Simulation summary

hexagonal Sc$_3$RhIn$_3$Sn$_2$(10$\bar{1}$0) surface in #189, 19.0 Å film | hybrid DFT (HSE06) | theoretical band-gap energy: 0.00 eV
tetragonal AgCu(100) surface in #129, 7.1 Å film | hybrid DFT (HSE06) | theoretical band-gap energy: 0.00 eV
monoclinic La$_4$SnAsS$_2$ in #10, neutral lanthanum vacancy (next to 1 As, 3 S and 2 Sn), 32-atom cell | vdW-DF3-opt1 | electronic DOS in a window of about ±0.4 eV centered on the Fermi energy: 0.399 states/eV per atom
tetragonal TiTa$_2$Ru$_5$Al$_2$(110) surface in #123, 8.7 Å film | DFT (r2SCAN) | avg. NN distance r$_{NN}$: 2.582 angstrom | geometric slab thickness excluding atomic radii: 6.696 angstrom | shortest interatomic distance d$_{min}$: 2.528 angstrom
hexagonal FeNi$_2$ in #189, neutral iron vacancy (site 1 of 2), 27-atom cell | PBEsol+DMFT | largest persistent d-electron local moment in the paramagnet: 2.567 μB | largest instantaneous d-shell magnetic moment: 2.779 μB
rhombohedral Ag$_4$Al$_3$ in #146, neutral hydrogen interstitial defect, 28-atom cell, Ag-rich | DFT (r2SCAN) | E$_{form}$: 0.84 eV
cubic V$_6$RuCo in #200, nickel substitutional on cobalt, 1 in 4 | DFT-LDA (remark: doubtful: it includes the strain energy of another functional's geometry) | substitution energy: 0.19 eV
rhombohedral NiCuAl$_3$(11$\bar{2}$0) surface in #160, 8.3 Å film | SevenNet-0 (machine-learned potential) | surface energy: 1.10 J/m^2
monoclinic Cu$_2$HgIn$_2$S$_5$(010) surface in #8, 3.9 Å film | DFT (r2SCAN) | valence band maximum below the vacuum level: 5.06 eV
Zr6C3O2 in C2/m, (110) surface, 4.7 Å film | DFT (r2SCAN) | surface energy: 2.46 J/m^2
triclinic CaSn$_2$S$_5$(010) surface in #2, 12.8 Å film | DFT (r2SCAN) | valence band maximum below the vacuum level: 6.26 eV
tetragonal CoAgCu$_4$ in #99, neutral cobalt vacancy, 54-atom cell, from the pure elements | DFT (PBEsol) | E$_{form}$: 0.98 eV
trigonal TaNb$_4$VC$_3$ in #156 | r2SCAN+rVV10 | electronic DOS in a window of about ±0.4 eV centered on the Fermi energy: 0.412 states/eV per atom
CdAs2 in Pna21 | DFT (r2SCAN) | formation energy from the elements: -0.15 eV atom⁻¹ [experimental value: CdAs2 (tetragonal, I4122): formation enthalpy -17.5 kJ/mol (298 K)]
tetragonal Ca$_2$PtAu in #123 | optB88-vdW (remark: doubtful) | electronic DOS in a window of about ±0.2 eV centered on the Fermi energy: 0.413 states/eV per atom
tetragonal CaMnAsH in #129 | PBEsol+DMFT | largest persistent d-electron local moment in the paramagnet: 3.668 μB | largest instantaneous d-shell magnetic moment: 3.805 μB
tetragonal Cu$_7$GaSi$_2$ in #139 | BEEF-vdW (remark: doubtful: it includes the strain energy of another functional's geometry) | formation energy from the elements: 0.03 eV atom⁻¹
Cu2ZnGeTe4 in I-42m, Ag substituting for Cu, 1 in 8 | DFT (r2SCAN) | theoretical largest energy gap near the Fermi level: 0.259 eV | theoretical HOMO-LUMO energy gap ΔE$_{HL}$: 0.000 eV
monoclinic Fe$_{13}$Si$_2$(100) surface in #12, 11.3 Å film | DFT (r2SCAN) | electronic DOS in a window of about ±0.2 eV centered on the Fermi energy: 0.623 states/eV per atom | spin polarization ratio near the Fermi energy: -30.84 % | maximum site-projected spin moment: 2.943 μB
Sc3IrGa5 in P-62m, (10-10) surface, 5.7 Å film | HISS (remark: doubtful: it includes the strain energy of another functional's geometry) | surface energy: 1.73 J/m^2
alpha-BaZrP2O8 in C2/m, Cl substituting for O (site 2 of 3), 1 in 32 | hybrid DFT (HSE06) | theoretical largest energy gap near the Fermi level: 5.023 eV | theoretical HOMO-LUMO energy gap ΔE$_{HL}$: 0.792 eV | total magnetic moment per cell: 1 μB | maximum site-projected spin moment: 0.209 μB
trigonal niobium monosulfide in #164, boron substitutional on sulfur, 1 in 18 | hybrid DFT (HSE06) | electronic DOS in a window of about ±0.4 eV centered on the Fermi energy: 0.483 states/eV per atom
tetragonal magnesium boron nitride in #123, phosphorus substitutional on boron, 1 in 8 | PET-OMat-S (machine-learned potential) | substitution energy: 2.06 eV
monoclinic LiSnBr$_3$(010) surface in #11, 6.5 Å film | DFT (r2SCAN) | surface energy: 0.18 J/m^2